Calculated properties

| crystal | case | functional | remark | lg(k_fwd/s⁻¹) at 200 °C | lg(k_fwd/s⁻¹) at 300 °C | lg(k_fwd/s⁻¹) at 400 °C | log10(k_−1/s⁻¹), reverse step, T = 300 °C |
|---|---|---|---|---|---|---|---|
| reaction cyclo[C(CHC)CHCHCHCH]* → CHCHCHC(CH)CHC* on Rh(111) precovered with 4.0 CO per nm² | slab area 1.01 × 10⁻¹⁴ cm² per cell | harmonic transition-state theory on r2SCAN+rVV10//rev-vdW-DF2 | the same calculation in rev-vdW-DF2 missed its lab check on clean surfaces' barriers; the slab's lower magnetic state isn't used | 1.0 | 3.1 | 4.5 | 8.3 |